{"formula": "Ga3CuIr4La2", "sg": "P-4m2, No. 115", "xc": "DFT (r2SCAN)", "R at λ = 450 nm [%]": 55, "R at λ = 550 nm [%]": 56, "R at λ = 633 nm [%]": 55, "R at λ = 650 nm [%]": 55}
{"formula": "LaIr", "sg": "Cmcm", "xc": "DFT (r2SCAN)", "R at λ = 450 nm [%]": 60, "R at λ = 550 nm [%]": 62, "R at λ = 633 nm [%]": 61, "R at λ = 650 nm [%]": 61}
{"formula": "Al8LaSr3", "sg": "R3m, No. 160", "xc": "DFT (r2SCAN)", "R at λ = 450 nm [%]": 56, "R at λ = 550 nm [%]": 58, "R at λ = 633 nm [%]": 61, "R at λ = 650 nm [%]": 62}
{"formula": "In3RhNi2Y3", "sg": "P-62m, No. 189", "xc": "DFT (r2SCAN)", "R at λ = 450 nm [%]": 52, "R at λ = 550 nm [%]": 49, "R at λ = 633 nm [%]": 47, "R at λ = 650 nm [%]": 48}
{"formula": "Nb2CuAs", "sg": "P21/m", "xc": "DFT (r2SCAN)", "R at λ = 450 nm [%]": 50, "R at λ = 550 nm [%]": 51, "R at λ = 633 nm [%]": 53, "R at λ = 650 nm [%]": 54}
{"formula": "Rh5TaTi4", "sg": "P4/mmm, No. 123", "xc": "DFT (r2SCAN)", "R at λ = 450 nm [%]": 50, "R at λ = 550 nm [%]": 53, "R at λ = 633 nm [%]": 55, "R at λ = 650 nm [%]": 55}
{"formula": "NiY2Sb", "sg": "Amm2, No. 38", "xc": "DFT (r2SCAN)", "R at λ = 450 nm [%]": 39, "R at λ = 550 nm [%]": 49, "R at λ = 633 nm [%]": 48, "R at λ = 650 nm [%]": 48}
{"formula": "AlCuRh2", "sg": "Fm-3m, No. 225", "xc": "DFT (r2SCAN)", "R at λ = 450 nm [%]": 52, "R at λ = 550 nm [%]": 55, "R at λ = 633 nm [%]": 55, "R at λ = 650 nm [%]": 55}
{"formula": "IrLa2Ca", "sg": "R-3m, No. 166", "xc": "DFT (r2SCAN)", "R at λ = 450 nm [%]": 29, "R at λ = 550 nm [%]": 37, "R at λ = 633 nm [%]": 56, "R at λ = 650 nm [%]": 58}
{"formula": "Au5Cu", "sg": "P4/mmm, No. 123", "xc": "DFT (r2SCAN)", "R at λ = 450 nm [%]": 47, "R at λ = 550 nm [%]": 58, "R at λ = 633 nm [%]": 77, "R at λ = 650 nm [%]": 81}
{"formula": "CaCuSi", "sg": "P-6m2", "xc": "DFT (r2SCAN)", "R at λ = 450 nm [%]": 60, "R at λ = 550 nm [%]": 67, "R at λ = 633 nm [%]": 58, "R at λ = 650 nm [%]": 55}
{"formula": "La4PNTe2", "sg": "P2/m, No. 10", "xc": "r2SCAN+rVV10", "R at λ = 450 nm [%]": 27, "R at λ = 550 nm [%]": 26, "R at λ = 633 nm [%]": 22, "R at λ = 650 nm [%]": 21}